DFT results

Zn2Ga2O5 (P63/mmc) by DFT (r2SCAN) => magnetic moment per atom 0.00 μB per atom
Cu2Ta2W2O11Te2 (I4/mmm) by DFT (r2SCAN) => ΔH_f -2.02 eV/atom
double perovskite Ba2YSbO6, start: r²SCAN by G₀W₀@r2SCAN => lowest direct r2SCAN+G0W0 bandgap 6.35 eV, G₀W₀/r²SCAN gap difference E_g(direct) − E_g(fundamental) 0.00 eV
YNiO3 (yttrium nickelate) (Pnma) by hybrid DFT (HSE06) => calculated smallest direct band-gap energy E_g,dir 1.11 eV
La4CuAl3O12 (C2/c) by hybrid DFT (HSE06) => calculated E_gap 2.51 eV
Zn2Al2Se5 (P21) by DFT (r2SCAN) => crystal density 4.43 g cm⁻³, formation energy with respect to competing phases 52 meV atom⁻¹, E_coh 3.44 eV/atom
K2ZnSb(SH)S3 (P-1) by DD-r2SCANH with spin-orbit coupling => calculated E_gap 4.51 eV
chalcopyrite MgSnP2 by DFT (r2SCAN) => ΔH_f -0.41 eV/atom
MgBeAlSi2P5 (P1) by hybrid DFT (HSE06) => magnetic moment per atom 0.00 μB per atom
Ca4ZnO5 (R-3m) by DFT (r2SCAN) => magnetic moment per atom 0.00 μB per atom
ordered Hf0.75Zr0.25O2 (C2/c) by DFT (r2SCAN) => crystal density 7.41 g cm⁻³, formation energy with respect to competing phases 37 meV atom⁻¹, E_coh 7.71 eV/atom
TaVO4 (P2/c), (11-1)-oriented surface by r2SCAN+rVV10 => specific surface energy 1.42 J m⁻²
Ni4GeO6 (P-3m1) by r2SCAN+U => bulk modulus 193 GPa
NaCoGa6 (P4/mmm), (210)-oriented surface, ISPIN = 1 by DFT (r2SCAN) => work function Φ 3.91 eV
SrCuN (P4/mmm) by r2SCAN+rVV10 => crystal density 5.24 g cm⁻³, formation energy with respect to competing phases 89 meV atom⁻¹, E_coh 4.11 eV/atom, density of states at the Fermi level 0.23 per eV per atom
layered LiTiO2 by DFT (r2SCAN) => crystal density 3.95 g cm⁻³, formation energy with respect to competing phases 35 meV atom⁻¹, E_coh 5.82 eV/atom, density of states at the Fermi level 0.26 per eV per atom; vs expt.: LiTiO2 (Fm-3m): density = 3.8 g/cm³ (powder, cubic, disordered Li and Ti)
ZnSnP2 (P-42c) by DFT (r2SCAN) => magnetic moment per atom 0.00 μB per atom
CaCoO2 (R-3m) by DFT (r2SCAN) => calculated E_gap 1.33 eV
Li2Ta5Ru3Ir3Al2Sn3 (C2), (010)-oriented surface by DFT (r2SCAN) (remark: may be polar) => specific surface energy 2.44 J m⁻²
Bi3ScS6 (R-3), (21-34)-oriented surface by r2SCAN+rVV10 => specific surface energy 0.47 J m⁻²
V20PTe15 (Pm) by DFT-PBEsol (remark: the magnetic order is undecided) => magnetic moment per atom 0.01 μB per atom
B8 barium monoxide by r2SCAN0 => calculated E_gap 4.80 eV; vs expt.: BaO (rocksalt, Fm-3m): band gap = 4.0 eV
AgMg8Cd7Te16 (Pm) by DFT (r2SCAN) => bulk modulus 39 GPa
EuMg3(BF4)8 (P1) by r2SCAN+rVV10 => atomic volume 11.5 Å³ per atom